Computed values

Task: estimate the PBEsol result for a neutral P vacancy (VP) (site 1 of 5) in Ga₄Al₂P₅As [#25] (pure-element reservoirs, 48-atom supercell).
Answer: E_form 3.48 eV